Calculated properties

Calculations on Co3GeO4 (I-42m) with r²SCAN+rVV10 yield an average DOS within approximately ±0.2 eV of the Fermi level of 0.304 states/eV per atom, a spin polarization around the Fermi energy of -83.92 % and a max. atomic spin moment ms of 2.276 μB.